First-principles data

Compound  System  Method  Remark  Result
atomic F adsorbed on a free monolayer of WSe2  surface coverage 0.66 /nm²  r2SCAN+rVV10  -  deformation energy of the surface 0.03 eV; interaction energy of the deformed adsorbate and surface -1.55 eV; nonlocal dispersion term of the adsorption energy -0.07 eV; zero-point energy change on adsorption 0.03 eV; highest harmonic wavenumber of the adsorbate 322 cm-1
hexafluoroacetylacetone (enol) adsorbed on bare AlN(10-10)  1.08 intact molecules per nm²  r2SCAN+rVV10  at best metastable, as a reacted form is lower in r2SCAN+rVV10  deformation energy of the surface 1.43 eV; deformation energy of the adsorbate 3.99 eV; interaction energy of the deformed adsorbate and surface -9.00 eV; nonlocal dispersion term of the adsorption energy -0.67 eV
CO2/Si(100)-(2×1)-Cl (one Cl bonded to each dimer atom)  0.85 intact molecules per nm²  r2SCAN+rVV10  -  deformation energy of the surface 0.00 eV; deformation energy of the adsorbate 0.00 eV; interaction energy of the deformed adsorbate and surface -0.15 eV; nonlocal dispersion term of the adsorption energy -0.09 eV; zero-point energy change on adsorption 0.01 eV; highest harmonic wavenumber of the adsorbate 2408 cm-1
propane adsorbed on α-cristobalite SiO2(101) with 4.9 single silanols per nm²  0.61 intact molecules per nm²  r2SCAN+rVV10  -  deformation energy of the surface 0.02 eV; deformation energy of the adsorbate 0.00 eV; interaction energy of the deformed adsorbate and surface -0.33 eV; nonlocal dispersion term of the adsorption energy -0.20 eV
AlEt3 adsorbed on bare monoclinic ZrO2(-111)  0.75 intact molecules per nm²  r2SCAN+rVV10  -  deformation energy of the surface 0.50 eV; deformation energy of the adsorbate 0.90 eV; interaction energy of the deformed adsorbate and surface -4.02 eV; nonlocal dispersion term of the adsorption energy -0.68 eV
AlMe3 adsorbed on bare rutile TiO2(110)  0.87 intact molecules per nm²  r2SCAN+rVV10  partly dissociated, with a bond stretched by over 18%; at best metastable, as a reacted form is lower in r2SCAN+rVV10  deformation energy of the surface 1.60 eV; deformation energy of the adsorbate 2.45 eV; interaction energy of the deformed adsorbate and surface -5.61 eV; nonlocal dispersion term of the adsorption energy -0.41 eV
AlMe2(OiPr) adsorbed on amorphous InGaZnO4 with 6.9 OH per nm²  0.86 intact molecules per nm²  r2SCAN+rVV10  one small patch, and a learned potential made the glass; the surface is metastable, as it has a lower form; a bond of the surface opens  deformation energy of the surface 1.91 eV; deformation energy of the adsorbate 1.35 eV; interaction energy of the deformed adsorbate and surface -6.23 eV; nonlocal dispersion term of the adsorption energy -0.52 eV
RuCpEt(CO)2 adsorbed on Mo(110), with half a layer of O in threefold hollows (2×1)  0.89 intact molecules per nm²  r2SCAN+rVV10  -  deformation energy of the surface 0.87 eV; deformation energy of the adsorbate 2.60 eV; interaction energy of the deformed adsorbate and surface -4.99 eV; nonlocal dispersion term of the adsorption energy -1.03 eV